Computed values

At the r2SCAN meta-GGA level, SnTaP3O12 (space group #161) shows a field gradient Vzz (Sn) of 1.03 ×10²¹ V/m², a field gradient's asymmetry (Sn) of 0.00, a field gradient Vzz (Ta) of 1.63 ×10²¹ V/m², a field gradient's asymmetry (Ta) of 0.00, a quadrupole coupling size (Ta) of 125 MHz and a highest NQR line (Ta) of 26.8 MHz.
At the r2SCAN meta-GGA level, Sn6Ir4Zr (space group #121) shows a field gradient Vzz (Zr) of 5.63 ×10²¹ V/m², a field gradient's asymmetry (Zr) of 0.00, a quadrupole coupling size (Zr) of 23.9 MHz and a highest NQR line (Zr) of 7.18 MHz.
According to r2SCAN meta-GGA, holmium oxychloride (HoOCl) (space group #129) has a field gradient Vzz (O) of 0.35 ×10²¹ V/m², a field gradient's asymmetry (O) of 0.00, a quadrupole coupling size (O) of 0.218 MHz, a highest NQR line (O) of 0.065 MHz, a field gradient Vzz (Cl) of -0.86 ×10²¹ V/m² and a field gradient's asymmetry (Cl) of 0.00.
At the r2SCAN meta-GGA level, InAg4Sr5 (space group #123) shows a field gradient Vzz (In) of -11.6 ×10²¹ V/m², a field gradient's asymmetry (In) of 0.00, a quadrupole coupling size (In) of 217 MHz and a highest NQR line (In) of 36.2 MHz.
At the r2SCAN+rVV10 level, C7H12O10PbS (space group #2) shows a field gradient Vzz (Pb) of -16.5 ×10²¹ V/m², a field gradient's asymmetry (Pb) of 0.14, a field gradient Vzz (S) of -1.64 ×10²¹ V/m², a field gradient's asymmetry (S) of 0.30, a quadrupole coupling size (S) of 2.75 MHz and a highest NQR line (S) of 1.39 MHz.
According to r2SCAN meta-GGA, BeB12C2 (space group #166) has a field gradient Vzz (Be) of -1.34 ×10²¹ V/m², a field gradient's asymmetry (Be) of 0.00, a quadrupole coupling size (Be) of 1.71 MHz, a highest NQR line (Be) of 0.857 MHz, a field gradient Vzz (C) of 2.72 ×10²¹ V/m² and a field gradient's asymmetry (C) of 0.00.
At the r2SCAN meta-GGA level, TcMo2Se4 (space group #2) shows a field gradient Vzz (Tc) of 4.52 ×10²¹ V/m², a field gradient's asymmetry (Tc) of 0.66, a quadrupole coupling size (Tc) of 14.1 MHz and a highest NQR line (Tc) of 2.26 MHz.
According to r2SCAN+rVV10, C4H6CdN8S2 (space group P21/c) has a field gradient Vzz (Cd) of -2.81 ×10²¹ V/m², a field gradient's asymmetry (Cd) of 0.63, a field gradient Vzz (S) of 22.2 ×10²¹ V/m², a field gradient's asymmetry (S) of 0.66, a quadrupole coupling size (S) of 37.2 MHz and a highest NQR line (S) of 19.9 MHz.
According to r2SCAN meta-GGA, Hf3Ni2Zn9 (space group Immm) has a field gradient Vzz (Ni) of 2.68 ×10²¹ V/m², a field gradient's asymmetry (Ni) of 0.42, a quadrupole coupling size (Ni) of 10.5 MHz and a highest NQR line (Ni) of 5.41 MHz.
At the r2SCAN meta-GGA level, CaIr2Al2 (space group P4/nmm) shows a field gradient Vzz (Ca) of 0.07 ×10²¹ V/m², a field gradient's asymmetry (Ca) of 0.00, a quadrupole coupling size (Ca) of 0.070 MHz and a highest NQR line (Ca) of 0.015 MHz.
At the r2SCAN meta-GGA level, Ga9Rb2Fr (space group #119) shows a field gradient Vzz (Fr) of -15.3 ×10²¹ V/m², a field gradient's asymmetry (Fr) of 0.00, a field gradient Vzz (Rb) of -4.15 ×10²¹ V/m², a field gradient's asymmetry (Rb) of 0.47, a quadrupole coupling size (Rb) of 13.4 MHz and a highest NQR line (Rb) of 6.95 MHz.
According to r2SCAN meta-GGA, ZnAu2Ba3 (space group #123) has a field gradient Vzz (Zn) of 1.29 ×10²¹ V/m², a field gradient's asymmetry (Zn) of 0.00, a quadrupole coupling size (Zn) of 3.79 MHz and a highest NQR line (Zn) of 1.14 MHz.
According to r2SCAN+rVV10, YbCs2IBrCl2 (space group #107) has a field gradient Vzz (Br) of 4.21 ×10²¹ V/m², a field gradient's asymmetry (Br) of 0.00, a quadrupole coupling size (Br) of 31.5 MHz, a highest NQR line (Br) of 15.7 MHz, a field gradient Vzz (Cl) of 3.56 ×10²¹ V/m² and a field gradient's asymmetry (Cl) of 0.25.
According to r2SCAN meta-GGA, CaHf4Ir5 (space group P4/mmm) has a field gradient Vzz (Ca) of -2.79 ×10²¹ V/m², a field gradient's asymmetry (Ca) of 0.00, a quadrupole coupling size (Ca) of 2.75 MHz and a highest NQR line (Ca) of 0.590 MHz.
According to r2SCAN+U, Co2Sr3O4Cl2 (space group #139) has a field gradient Vzz (Co) of 1.16 ×10²¹ V/m², a field gradient's asymmetry (Co) of 0.00, a quadrupole coupling size (Co) of 11.8 MHz, a highest NQR line (Co) of 2.53 MHz, a field gradient Vzz (O) of 6.24 ×10²¹ V/m² and a field gradient's asymmetry (O) of 0.63.
According to r2SCAN meta-GGA, Fe5V2SiB2 (space group #127) has a field gradient Vzz (B) of -0.11 ×10²¹ V/m², a field gradient's asymmetry (B) of 0.95, a quadrupole coupling size (B) of 0.111 MHz and a highest NQR line (B) of 0.064 MHz.
At the r2SCAN+U+rVV10 level, MnTlBr4 (space group #2) shows a field gradient Vzz (Tl) of -12.8 ×10²¹ V/m², a field gradient's asymmetry (Tl) of 0.08, a field gradient Vzz (Mn) of 1.49 ×10²¹ V/m², a field gradient's asymmetry (Mn) of 0.42, a quadrupole coupling size (Mn) of 11.9 MHz and a highest NQR line (Mn) of 3.46 MHz.
At the r2SCAN meta-GGA level, NH4LiBeF4 (space group #33) shows a field gradient Vzz (Li) of -0.048 ×10²¹ V/m², a field gradient's asymmetry (Li) of 0.77, a quadrupole coupling size (Li) of 0.047 MHz, a highest NQR line (Li) of 0.026 MHz, a field gradient Vzz (Be) of -0.094 ×10²¹ V/m² and a field gradient's asymmetry (Be) of 0.19.
According to r2SCAN meta-GGA, Sn2ZnCdCu4S8 (space group #111) has a field gradient Vzz (Cu) of 1.13 ×10²¹ V/m², a field gradient's asymmetry (Cu) of 0.47, a quadrupole coupling size (Cu) of 6.02 MHz, a highest NQR line (Cu) of 3.12 MHz, a field gradient Vzz (Cd) of -0.018 ×10²¹ V/m² and a field gradient's asymmetry (Cd) of 0.00.
At the r2SCAN meta-GGA level, Nb2VGa2 (space group P4/mbm) shows a field gradient Vzz (Nb) of 1.51 ×10²¹ V/m², a field gradient's asymmetry (Nb) of 0.44, a quadrupole coupling size (Nb) of 11.7 MHz, a highest NQR line (Nb) of 1.91 MHz, a field gradient Vzz (V) of 1.30 ×10²¹ V/m² and a field gradient's asymmetry (V) of 0.00.
According to r2SCAN+rVV10, PaCa2Cs3Te6 (space group #12) has a field gradient Vzz (Ca) of 0.31 ×10²¹ V/m², a field gradient's asymmetry (Ca) of 0.56, a quadrupole coupling size (Ca) of 0.309 MHz, a highest NQR line (Ca) of 0.064 MHz, a field gradient Vzz (Pa) of 2.63 ×10²¹ V/m² and a field gradient's asymmetry (Pa) of 0.57.
According to r2SCAN+rVV10, C6H4N2O (space group #14) has a field gradient Vzz (O) of 24.7 ×10²¹ V/m², a field gradient's asymmetry (O) of 0.62, a quadrupole coupling size (O) of 15.3 MHz and a highest NQR line (O) of 4.31 MHz.
According to r2SCAN meta-GGA, Mg3Pt4In (space group I4/mmm) has a field gradient Vzz (In) of -3.54 ×10²¹ V/m², a field gradient's asymmetry (In) of 0.00, a quadrupole coupling size (In) of 66.0 MHz and a highest NQR line (In) of 11.0 MHz.
At the r2SCAN meta-GGA level, Nb6PtSb (space group Pm-3) shows a field gradient Vzz (Nb) of -6.68 ×10²¹ V/m², a field gradient's asymmetry (Nb) of 0.35, a quadrupole coupling size (Nb) of 51.7 MHz, a highest NQR line (Nb) of 8.52 MHz, a field gradient Vzz (Pt) of 0.00 ×10²¹ V/m² and a field gradient Vzz (Sb) of 0.00 ×10²¹ V/m².
According to r2SCAN+rVV10, Bi2FeHo6 (space group #189) has a field gradient Vzz (Fe) of -0.74 ×10²¹ V/m², a field gradient's asymmetry (Fe) of 0.00, a field gradient Vzz (Bi) of -5.04 ×10²¹ V/m², a field gradient's asymmetry (Bi) of 0.00, a quadrupole coupling size (Bi) of 51.4 MHz and a highest NQR line (Bi) of 8.56 MHz.
According to r2SCAN+rVV10, ZrGaTlCl6 (space group #163) has a field gradient Vzz (Tl) of 3.10 ×10²¹ V/m², a field gradient's asymmetry (Tl) of 0.00, a field gradient Vzz (Ga) of 0.98 ×10²¹ V/m², a field gradient's asymmetry (Ga) of 0.00, a quadrupole coupling size (Ga) of 4.06 MHz and a highest NQR line (Ga) of 2.03 MHz.
At the r2SCAN meta-GGA level, MoP2 (space group Cmc21) shows a field gradient Vzz (Mo) of 7.05 ×10²¹ V/m², a field gradient's asymmetry (Mo) of 0.81, a quadrupole coupling size (Mo) of 3.75 MHz and a highest NQR line (Mo) of 1.02 MHz.
According to r2SCAN meta-GGA, CoCaC (space group #14) has a field gradient Vzz (Ca) of -1.71 ×10²¹ V/m², a field gradient's asymmetry (Ca) of 0.36, a quadrupole coupling size (Ca) of 1.69 MHz, a highest NQR line (Ca) of 0.357 MHz, a field gradient Vzz (Co) of 5.16 ×10²¹ V/m² and a field gradient's asymmetry (Co) of 0.96.
According to r2SCAN+U, RuCoSrO5 (space group #15) has a field gradient Vzz (Sr) of 11.5 ×10²¹ V/m², a field gradient's asymmetry (Sr) of 0.11, a quadrupole coupling size (Sr) of 84.9 MHz, a highest NQR line (Sr) of 14.1 MHz, a field gradient Vzz (Co) of -13.0 ×10²¹ V/m² and a field gradient's asymmetry (Co) of 0.68.
At the r2SCAN meta-GGA level, Mg2LiAtO6 (space group #146) shows a field gradient Vzz (Li) of 0.116 ×10²¹ V/m², a field gradient's asymmetry (Li) of 0.00, a quadrupole coupling size (Li) of 0.112 MHz, a highest NQR line (Li) of 0.056 MHz, a field gradient Vzz (At) of -0.107 ×10²¹ V/m² and a field gradient's asymmetry (At) of 0.00.
According to r2SCAN meta-GGA, Cu2RaO4 (space group #88) has a field gradient Vzz (Ra) of 20.7 ×10²¹ V/m², a field gradient's asymmetry (Ra) of 0.00, a field gradient Vzz (Cu) of -10.3 ×10²¹ V/m², a field gradient's asymmetry (Cu) of 0.23, a quadrupole coupling size (Cu) of 54.6 MHz and a highest NQR line (Cu) of 27.5 MHz.
According to r2SCAN+U, Tl3Cd2MnF9 (space group P-3m1) has a field gradient Vzz (Cd) of -0.128 ×10²¹ V/m², a field gradient's asymmetry (Cd) of 0.10, a field gradient Vzz (Mn) of 0.145 ×10²¹ V/m², a field gradient's asymmetry (Mn) of 0.07, a quadrupole coupling size (Mn) of 1.16 MHz and a highest NQR line (Mn) of 0.346 MHz.